Simulation summary

CCSD(T)//ωB97X-D3(BJ) gives the reaction Rh(CO)(PF3)(g) + e⁻ → Rh(CO)(g) + PF3⁺(g) + 2e⁻ (remark: not checked against measurements; some of this molecule's thresholds have a large triples correction) a thermodynamic energy threshold E_thr at 0 K of 12.91 eV. r2SCAN meta-GGA predicts that an O atom (bonded to 2 In and 2 Zn; 3.33 Å from the defect) at an O vacancy (charge 0; the missing O was bonded to 2 In and 1 Zn; nearest metals In at 1.7 Å, Zn at 1.7 Å, In at 1.8 Å, Zn at 3.4 Å and Zn at 3.5 Å) in amorphous In-Zn-O with In:Zn = 1:1 (remark: not checked against measurements; a learned potential made the glass; with the core hole its sign may differ) has an initial-state contribution to the O 1s binding energy shift from the average over O atoms in the defect-free film of 0.14 eV and an initial-state O 1s core-level binding energy shift relative to the same atom in the defect-free structure of 0.07 eV. r2SCAN on r2SCAN+rVV10 geometries predicts that I41/amd TiO2 (anatase) as a freestanding (112) slab 6 cation layers thick (after adsorption of 1 HF per 29 Å² on each of the two surfaces) (remark: not checked against measurements; sensitive to the arrangement of H) has a magnitude of the vacuum potential step across the slab of 0.01 eV. r2SCAN meta-GGA gives wurtzite AlN alloyed with In at 8.33% of the cation sites ((0001)-oriented film at +3% biaxial strain, single Al44In4N48 special quasirandom structure) (remark: not checked against measurements) an ε_⊥(0) relative to c at fixed strain of 8.74 and a static dielectric tensor component ε_33 at fixed strain of 10.12. r2SCAN-D4//PBE0-D3(BJ) gives the gas-phase reaction Y(C5Me5)3 → Y(C5Me5)2 + C5Me5 (remark: not checked against measurements) a bond dissociation enthalpy (BDE) at 298 K of 197.4 kJ mol⁻¹. r2SCAN meta-GGA gives the H interstitial complexed with Sc substituting for Zr in monoclinic zirconia (charge 0, C1 symmetry, local vibrational mode: the 3rd highest of 3, a bend or wag of H across its bond to O) (remark: may lie within the host's longitudinal optical band) a harmonic frequency ω of 826 cm⁻¹ and a harmonic LVM frequency with one ¹⁶O located 0.98 Å from the defect H replaced by ¹⁸O of 824 cm⁻¹. transition-state theory on optB88-vdW//r2SCAN+rVV10 (no better than guessing on published processes) predicts that the initial uptake of RuO4 after the inhibitor hexanethiol (100 Pa; a layer with a one-molecule gap in each cell wherever it stays) on bare Cu(111) vs. methylated a-SiO2 as a SiOCH model (2.8 nm⁻² Si-CH3, 1.4 nm⁻² OH) (P_prec = 10 Pa) (remark: r2SCAN+rVV10 missed its lab check on sticking probabilities; first steps on ideal surfaces, not a film's selectivity; one patch of a glass that a learned potential made; the slab may have a lower form; this approach missed its lab check on selectivity; uptake on Cu(111) is rough; uptake on SiOCH may be too low) has a log10 of the uptake rate ratio of Cu(111) to SiOCH at 150 °C of 12.0 and a log10 of the uptake rate ratio of Cu(111) to SiOCH at 250 °C of 10.5. RPBE on r2SCAN geometries predicts that the coherent twin boundary with (111) as the twin plane in cubic palladium [Fm-3m, #225] (biaxially stretched by 2% in the plane) (remark: not checked against measurements) has a planar fault energy of 68.9 mJ/m².